Computed values

According to DFT-r2SCAN, spinel CoNi₂O₄ in Fd-3m has a density of 5.95 g/cm³, an energy above competing phases of -28 meV/atom, a cohesive energy of 4.86 eV/atom and a states at Fermi level of 0.27 per eV per atom.
According to DFT-r2SCAN, NdFeN2 in P3121 has a density of 6.64 g/cm³ and an energy above competing phases of -23 meV/atom.
At the r²SCAN+U+rVV10 level, CrF₅FrRa in I4/mmm shows a density of 6.46 g/cm³ and an energy above competing phases of 81 meV/atom.
At the DFT-r2SCAN level, K₄Na₅O₉Rh₂ in P-1 shows a density of 3.42 g/cm³, an energy above competing phases of 110 meV/atom and a cohesive energy of 3.51 eV/atom.
According to DFT-PBE, F₅FeTl₂ in Cmc2₁ has a density of 5.67 g/cm³, an energy above competing phases of 6 meV/atom and a cohesive energy of 3.86 eV/atom.
According to DFT-PBE, As₃Cs₃Na₂Ti in C2/m has a density of 3.89 g/cm³, an energy above competing phases of -73 meV/atom and a cohesive energy of 2.63 eV/atom.
According to DFT-PBE, Hf₂O₇W in C222₁ has a density of 7.51 g/cm³, an energy above competing phases of 28 meV/atom and a cohesive energy of 7.23 eV/atom.
According to r²SCAN+D4, Br₄NbSe₄Si in P-1 has a density of 4.06 g/cm³ and an energy above competing phases of 34 meV/atom.